[DFT-HSE06] Mg4S3Te (P-4m2): volume = 25.0 Å3/atom